| formula | symmetry | system | method | result |
|---|---|---|---|---|
| rhombohedral Sn$_2$GeS$_6$ | R$\bar{3}$, #148 | external pressure of 2 GPa | rev-vdW-DF2 | mean electron mass 0.33 electron masses |
| rhombohedral OsSrF$_6$ | R$\bar{3}$m, #166 | - | HSE | energy of formation -2.66 eV per atom |